Simulation summary

Q: What does HSE give for the lithium praseodymium tungsten oxide Li3Pr3W2O12 (No. 230) (remark: 4f levels left out)?
A: The calculated direct band gap is 4.75 eV.

Task: estimate the r²SCAN result for Ag3AuIn2S6O24 (No. 2).
Answer: fraction of the positive contribution to thermal expansion canceled by modes with negative Grüneisen parameters at 300 K (r2SCAN) 13 %

Task: estimate the r²SCAN result for Hf2BP (No. 194).
Answer: mass density 10.27 g/cc, E_hull (compound itself excluded from the hull) 122 meV per atom, E_coh 6.64 eV atom⁻¹ and electronic DOS g(E_F) 0.25 per eV per atom

Q: What does HSE06+D3 give for the indium gallium arsenide InGa3As4 (No. 121)?
A: The mean atomic volume is 23.3 Å3/atom.

Q: What does r²SCAN give for the copper gallium aluminum oxide Cu3GaAl8O15 (No. 1)?
A: The conduction-band density of states effective mass is 0.63 mₑ, the hole density-of-states effective mass is 13.51 mₑ, the closest approach in energy of the next band to the lowest conduction band in the vicinity of the CBM is 1.06 eV, the lightest principal electron mass is 0.44 mₑ, the effective electron mass m_n* in the direction of largest mass is 0.80 mₑ and the magnitude of the exchange splitting of the conduction band edge is 0.00 eV.

Task: estimate the r²SCAN result for MoTa4CN4 (No. 5).
Answer: mean atomic volume 10.7 Å3/atom

Q: What does r²SCAN give for Hf5C4N(105) surface (No. 71)?
A: The work function is 3.44 eV.

Task: estimate the r²SCAN result for HfMgGe3O9 (No. 2).
Answer: magnetic moment 0.00 μ_B/atom

Q: What does the study of adsorption in BEEF-vdW (on RPBE's structures) give for the (111) surface plane of IrZn2Al4 intermetallic (No. 63) (slab: large)?
A: The BEEF-vdW error estimate for E_ads(Cl) is 0.16 eV, the BEEF-vdW ensemble standard deviation of the OH adsorption energy is 0.22 eV and the BEEF-vdW ensemble spread of the difference between the Cl* and OH* binding energies is 0.14 eV.

Q: What does r²SCAN+D4 give for beta-V2O5 (P21/m)?
A: The mass density is 3.82 g/cc and the E_hull (compound itself excluded from the hull) is 24 meV per atom.
In experiments on V2O5 (orthorhombic, Pmmn), the density is 3.36 g/cm³.

Task: estimate the r²SCAN result for Ca2SrTe2I2 (No. 166).
Answer: magnetic moment 0.00 μ_B/atom

Q: What does r²SCAN+rVV10 give for Nb4SiSe8 (P63mc)?
A: The mass density is 6.30 g/cc, the E_hull (compound itself excluded from the hull) is 70 meV per atom, the E_coh is 5.00 eV atom⁻¹ and the electronic DOS g(E_F) is 0.43 per eV per atom.